Calculated properties

According to PET-OMAD-S (machine-learned potential), a (100)-oriented surface of Nb3Si2 (#127) (13.4 Å thick) has a surface energy σ of 2.6 J m-2. At the MS1 level, a (110)-oriented surface of Cd2HgSSe2 (#36) (12.8 Å thick) (remark: doubtful: it includes the strain energy of another functional's geometry) shows a surface energy σ of 0.2 J m-2.